DFT results

Task: estimate the harmonic transition-state theory on rev-vdW-DF2 result for the reaction MoH2(cyclo[C(CH2CH2)CHCHCHCH])(EtCp)* → MoH2(EtCp)* + cyclo[C(CH2CH2)CHCHCHCH]* on Mo(110) (remark: this method missed its lab check on barriers).
Answer: log10 of the forward rate constant in s⁻¹ at 200 °C 10.3, log10 of the forward rate constant in s⁻¹ at 300 °C 10.8, log10 of the forward rate constant in s⁻¹ at 400 °C 11.2 and log10 of the reverse rate coefficient in s⁻¹ per surface site at 300 °C, for unit coverages of the reacting species 6.7

Q: What does harmonic transition-state theory on rev-vdW-DF2 give for the reaction Ru(acac)(CO)2* → Ru(acac)(CO)* + CO* on Ru(0001) (acac: acetylacetonate) (remark: this method missed its lab check on barriers)?
A: The log10 of the forward rate constant in s⁻¹ at 200 °C is 10.6, the log10 of the forward rate constant in s⁻¹ at 300 °C is 11.3, the log10 of the forward rate constant in s⁻¹ at 400 °C is 11.9 and the log10 of the reverse rate coefficient in s⁻¹ per surface site at 300 °C, for unit coverages of the reacting species is 10.6.